parallel bilayer of GaSe-type AlSe on SnS2 in AbC CaaC stacking, sites lettered from the bottom, anions in capitals, strained to a common lattice | rev-vdW-DF2 (remark: not checked against measurements) | potential step (top vacuum minus bottom vacuum) 37.1 mV
bilayer of GaSe-type GaInS2 (S-Ga-In-S from the bottom) on PtSe2 midway between AbC AccA and AbC BaaB stacking, sites lettered from the bottom, anions in capitals, strained to a common lattice | rev-vdW-DF2 (remark: not checked against measurements) | potential step (top vacuum minus bottom vacuum) -256.9 mV
monolayer PtSSe on monolayer HfS2, S-Pt-Se from the bottom, in AbC AbC stacking, sites lettered from the bottom, anions in capitals, strained to a common lattice | optB86b-vdW (remark: not checked against measurements) | potential step (top vacuum minus bottom vacuum) 568.8 mV | ω_shear (rigid layers) 19.6 cm-1 | interlayer breathing mode frequency in the rigid-layer approximation 30.0 cm-1
antiparallel bilayer of H-WTe2 on HfS2 in AbC BaB stacking, sites lettered from the bottom, anions in capitals, strained to a common lattice | HSE06-D3(BJ) on r²SCAN+rVV10 geometries (remark: not checked against measurements; rough, as the gap is nearly or fully closed) | potential step (top vacuum minus bottom vacuum) -7.4 mV
bilayer of H-WSeTe (Se-W-Te from the bottom) in AbA AbA stacking, sites lettered from the bottom, anions in capitals | optB86b-vdW (remark: not checked against measurements) | potential step (top vacuum minus bottom vacuum) 1272.3 mV
a bilayer of boron phosphide on MoSSe (Se-Mo-S from the bottom) in AbA Ca stacking, sites lettered from the bottom, anions in capitals, strained to a common lattice | optB86b-vdW (remark: not checked against measurements) | potential step (top vacuum minus bottom vacuum) -525.6 mV | interlayer breathing mode frequency in the rigid-layer approximation 52.6 cm-1
a parallel bilayer of CdI2-type ZnBr2 on PtSe2 in AbC CaB stacking, sites lettered from the bottom, anions in capitals, strained to a common lattice | rev-vdW-DF2 (remark: not checked against measurements) | potential step (top vacuum minus bottom vacuum) 105.7 mV
a bilayer of GaSe-type Ga2SeTe (Se-Ga-Ga-Te from the bottom) on ZrSe2 in AbC CbbC stacking, sites lettered from the bottom, anions in capitals, strained to a common lattice | HSE06-D3(BJ) on r²SCAN+rVV10 geometries (remark: not checked against measurements) | potential step (top vacuum minus bottom vacuum) 426.7 mV
a bilayer of SnSSe (Se-Sn-S from the bottom) on SnSe2 in AbC AcB stacking, sites lettered from the bottom, anions in capitals, strained to a common lattice | HSE06-D3(BJ) on r²SCAN+rVV10 geometries (remark: not checked against measurements) | potential step (top vacuum minus bottom vacuum) -307.7 mV
monolayer PtSSe on monolayer SnS2, Se-Pt-S from the bottom, in AbC AbC stacking, sites lettered from the bottom, anions in capitals, strained to a common lattice | HSE06-D3(BJ) on r²SCAN+rVV10 geometries (remark: not checked against measurements) | potential step (top vacuum minus bottom vacuum) -850.8 mV
a parallel bilayer of H-WTe2 on PtS2 midway between AbC AbA and AbC BcB stacking, sites lettered from the bottom, anions in capitals, strained to a common lattice | rev-vdW-DF2 (remark: not checked against measurements) | potential step (top vacuum minus bottom vacuum) 357.0 mV
antiparallel-oriented AlSe-on-HfSe2 heterobilayer (GaSe-type AlSe), AbC-AccA, sites lettered from the bottom, anions in capitals, strained to a common lattice | optB86b-vdW (remark: not checked against measurements) | potential step (top vacuum minus bottom vacuum) 85.6 mV | ω_shear (rigid layers) 14.9 cm-1 | interlayer breathing mode frequency in the rigid-layer approximation 29.7 cm-1